| compound | symmetry | case | theory | remark | result | experiment |
|---|---|---|---|---|---|---|
| CoLa2 | R-3m, no. 166 | - | PBEsol+DMFT | - | theoretical band gap Eg 0.00 eV | - |
| IrCo5Ti6 | Immm, no. 71 | uniaxially strained by +2% along [010], zero transverse strain | PBEsol | - | average nearest-neighbor distance 2.565 Å; minimum first-shell distance around Ir 2.618 Å; longest Ir–neighbour distance in the first coordination sphere 3.027 Å | - |
| ZnRbCO3F | P-6m2, no. 187 | - | r2SCAN | doubtful | directional harmonic mean hole mass ⟨1/mh*⟩⁻¹ 2.405 m_e | - |
| Ti6MoAl5 | Cmmm | - | r2SCAN | - | DOS near EF (about ±0.4 eV) 0.815 states/eV per atom | - |
| Sc4NiPt3Cu4Sn4 | P-43m | +3% biaxial strain in the (001) plane | PET-OMat-S (machine-learned potential) | - | volume per atom 17.1 Å3/atom | - |
| C2H6Zn | P21/c, no. 14 | - | HSE12s | - | theoretical lowest direct bandgap 5.758 eV | - |
| CrVO2 | R-3m, no. 166 | uud spin arrangement | PBEsol | - | average nearest-neighbor distance 1.918 Å | - |
| SiCoGe | Pnma, no. 62 | [010] axis strained uniaxially by -1% | PBEsol | - | theoretical band gap Eg 0.00 eV | - |
| ZnLa2Sb4 | P-4m2, no. 115 | lattice parameters set to Y2ZnSb4 values | SCAN | - | DOS near EF (about ±0.2 eV) 0.328 states/eV per atom | - |
| HfTa2Mn3 | I4/mmm | I4/mmm order with 67% unlike pairs | MS-PBEl | doubtful: it includes the strain energy of another functional's geometry | formation enthalpy -0.26 eV atom⁻¹ | - |
| RhVTe | F-43m, no. 216 | - | r2SCAN | - | volume per atom 19.4 Å3/atom | - |
| monoclinic BiSrO3 | - | biaxially strained by -1.5% in the (010) plane | PBEsol | - | theoretical lowest direct bandgap 1.033 eV | - |
| InRbI4O12 | C2, no. 5 | - | PET-OMAD-S (machine-learned potential) | - | volume per atom 16.9 Å3/atom | - |
| Hf3Ru4N7 | C2/m | - | r2SCAN | - | mean bond length between the Ru site and its 6 nearest neighbours 2.182 Å | - |
| NiLiRb2F6 | Fm-3m, no. 225 | FM spin arrangement | PBEsol+SOC | - | total magnetic moment per atom 0.10 μ_B/atom | - |
| ZnNi2Sc | P4/mmm, no. 123 | - | PBEsol | - | DOS near EF (about ±0.2 eV) 0.465 states/eV per atom; average Fermi velocity 4.342 10⁵ m/s; Voigt–Reuss–Hill shear modulus 47.24 GPa; modulus of elasticity (Hill average) 127.2 GPa; elastic constant C11 163.9 GPa; elastic constant C12 136.8 GPa | - |
| Ir2Ru4Sc3Hf3 | P4/mmm, no. 123 | - | SevenNet-l3i5 (machine-learned potential) | without LO-TO splitting | highest optical phonon frequency at Γ 273 cm-1 | - |
| Ti3Ru2Ir | I4/mmm | I4/mmm order with 67% unlike pairs | PBEsol | - | formation enthalpy -0.79 eV atom⁻¹ | - |
| NbRb2Br6 | Fm-3m, no. 225 | - | r2SCAN | - | volume per atom 33.1 Å3/atom | - |
| 4Hb-tantalum(IV) selenide | - | - | PBEsol | - | theoretical band gap Eg 0.00 eV | TaSe2 (phase not stated): band gap = 0 eV (a metal, no gap) |
| Zn2LaGeSb | P4/nmm, no. 129 | - | PBEsol+SOC | - | DOS near EF (about ±0.2 eV) 0.407 states/eV per atom | - |
| Al2TeO6 | P-31m, no. 162 | biaxially strained by +1.5% in the (11-20) plane | r2SCAN | - | directional harmonic mean hole mass ⟨1/mh*⟩⁻¹ 0.959 m_e; strain energy Es 6.160 meV per atom; direction-averaged in-plane stress σip (positive for tension) 7.321 GPa | - |
| Ru3Ta | Pmm2, no. 25 | lattice parameters set to CrRu3 values | MS-PBEl | - | DOS near EF (about ±0.2 eV) 0.944 states/eV per atom; average Fermi velocity 4.047 10⁵ m/s | - |
| Ca2MnS3 | C2/m | at 6 GPa | vdW-DF | - | largest atomic spin magnetic moment 4.212 μ_B | - |